Computed values

amorphous Se₀.₈₃Sb₀.₁₇ | r2SCAN+rVV10 | mean Born charge (Sb): 2.54 e | mean Born charge (Se): -0.52 e
HfPd₅Au₆ in Immm | r2SCAN | field gradient's asymmetry (Hf): 0.46
Y₂CoGaC in P4/mmm | r2SCAN + SOC | orbital moments (spins along c, Ga): -0.002 μB | orbital moments (spins along a, Ga): -0.001 μB
Sm3IrO7 in Pm, 193Ir Mössbauer spectrum | r2SCAN | quadrupole splitting (Ir): 4.72 mm/s | field gradient Vzz (Ir): 27.7 ×10²¹ V/m² | field gradient's asymmetry (Ir): 0.82
LaCo₅P₂ in Immm | r2SCAN + SOC | orbital moments (spins along b, La): -0.012 μB | orbital moments (spins along a, La): -0.011 μB
Bi₂Se₂S in R3m, selenium antisite on the bismuth site, Wyckoff position 3a (0, 0, 0) | HSE06 (remark: further charges may be stable) | transition level above valence band (+1/-1): 0.57 eV | transition level below conduction band (+1/-1): 0.54 eV
Bi₂OS₂ (001) deposited on AlInP₂ (001) [zincblende (100)] | r2SCAN+rVV10 with HSE06 band edges | valence offset (film less substrate): -0.64 eV | conduction offset (film less substrate): -2.16 eV
SrZr₂Pt₂ in I4/mmm | r2SCAN | field gradient Vzz (Pt): -23.0 ×10²¹ V/m² | field gradient's asymmetry (Pt): 0.00